When CrPuS$_{3}$ in #62 is calculated with DFT (r2SCAN), the Cr–S nearest-neighbor distance is 2.37 Å and the Pu–S nearest-neighbor distance is 2.92 Å.
When GaTaO4 in Pna21 is calculated with DFT (r2SCAN), the Ga–O nearest-neighbor distance is 1.89 Å and the Ta–O nearest-neighbor distance is 1.91 Å.
When Tl$_{3}$PbZn$_{2}$F$_{9}$ in #164 is calculated with DFT (r2SCAN), the Zn–F nearest-neighbor distance is 1.99 Å, the Pb–F nearest-neighbor distance is 2.42 Å and the Tl–F nearest-neighbor distance is 2.84 Å.
When Ag$_{3}$Sn in #139 is calculated with DFT (r2SCAN), the first-neighbor distance r(Ag–Ag) is 2.98 Å and the Ag–Sn nearest-neighbor distance is 2.98 Å.
When K$_{2}$HgTiS$_{4}$ in #82 is calculated with r2SCAN+rVV10, the Ti–S nearest-neighbor distance is 2.27 Å, the Hg–S nearest-neighbor distance is 2.55 Å and the K–S nearest-neighbor distance is 3.04 Å.
We ran DFT (r2SCAN) on Sr$_{2}$Pt$_{3}$InSn$_{4}$ in #115 and found that its Pt–Sn nearest-neighbor distance is 2.63 Å, its In–Sn nearest-neighbor distance is 2.83 Å and its Sr–Sn nearest-neighbor distance is 3.48 Å.
When BaCuZnSn2 in I-4m2 is calculated with DFT (r2SCAN), the Cu–Sn nearest-neighbor distance is 2.70 Å, the Zn–Sn nearest-neighbor distance is 2.70 Å and the Ba–Sn nearest-neighbor distance is 3.62 Å.
When Ba$_{2}$LaAlSe$_{5}$ in #36 is calculated with r2SCAN+rVV10, the Al–Se nearest-neighbor distance is 2.33 Å, the La–Se nearest-neighbor distance is 2.88 Å and the Ba–Se nearest-neighbor distance is 3.23 Å.
We ran r2SCAN+rVV10 on K2PbNpS4 in P2/m and found that its Np–S nearest-neighbor distance is 2.67 Å, its Pb–S nearest-neighbor distance is 2.94 Å and its K–S nearest-neighbor distance is 3.10 Å.
We ran r2SCAN+rVV10 on NH$_{4}$Zn(NH$_{3}$)PO$_{4}$ in #14 and found that its N–H nearest-neighbor distance is 1.02 Å, its P–O nearest-neighbor distance is 1.53 Å and its Zn–O nearest-neighbor distance is 1.91 Å.
When CaAl3Si in I4mm is calculated with DFT (r2SCAN), the Al–Si nearest-neighbor distance is 2.49 Å and the Ca–Si nearest-neighbor distance is 3.29 Å.
When Pt2CuZn in Fm-3m is calculated with DFT (r2SCAN), the Pt–Cu nearest-neighbor distance is 2.61 Å and the Pt–Zn nearest-neighbor distance is 2.61 Å.
When FrPbCl$_{3}$ in #127 is calculated with r2SCAN+rVV10, the Pb–Cl nearest-neighbor distance is 2.84 Å and the Fr–Cl nearest-neighbor distance is 3.62 Å.
When Cs$_{2}$TlAsCl$_{6}$ in #14 is calculated with r2SCAN+rVV10, the As–Cl nearest-neighbor distance is 2.49 Å, the Tl–Cl nearest-neighbor distance is 2.97 Å and the Cs–Cl nearest-neighbor distance is 3.63 Å.
We ran r2SCAN+U on FrCoTiOF$_{5}$ in #74 and found that its Ti–O nearest-neighbor distance is 1.86 Å, its Ti–F nearest-neighbor distance is 1.94 Å, its Co–F nearest-neighbor distance is 2.01 Å and its Fr–F nearest-neighbor distance is 3.16 Å.
When Ni$_{6}$AlSi in #123 is calculated with DFT (r2SCAN), the first-neighbor distance r(Ni–Ni) is 2.44 Å, the Ni–Si nearest-neighbor distance is 2.44 Å and the Ni–Al nearest-neighbor distance is 2.47 Å.